Computed values

When LiBa$_{2}$TcH$_{6}$ (space group P$\bar{3}$m1) is calculated with r2SCAN, the second-order elastic constant C$_{11}$ is 91.8 GPa, the second-order elastic constant C$_{12}$ is 33.2 GPa, the second-order elastic constant C$_{13}$ is 5.7 GPa, the second-order elastic constant C$_{33}$ is 86.8 GPa, the second-order elastic constant C$_{44}$ is 13.4 GPa and the second-order elastic constant C$_{14}$ is 0.6 GPa.

When AgGeSiP$_{3}$ (space group Cm) is calculated with r2SCAN, the second-order elastic constant C$_{46}$ is -13.9 GPa.